Computed values

At the DFT-r2SCAN level, Al2Cd5 [C2/c] shows an average Cd-site bond length (12 nearest neighbors) of 3.106 Å.